First-principles data

| formula | system | method | remark | stable charge state q at E$_F$ = E$_V$ (In$_{0.5}$Ga$_{0.5}$As) [e] | equilibrium charge state with E$_F$ at the conduction band edge of In$_{0.5}$Ga$_{0.5}$As [e] |
|---|---|---|---|---|---|
| In vacancy near the interface of Al$_2$O$_3$ on cation-terminated In$_{0.5}$Ga$_{0.5}$As(001) | 3.3 Å into the In0.5Ga0.5As from interface 2, the lower cation-terminated (001) face of In0.5Ga0.5As against Al2O3, at a site bonded to 4 As | HISS | one site in one model; shallow levels aren't counted; the defect moves or rebonds away from this site; includes a wider rearrangement of the stack | 3 | -1 |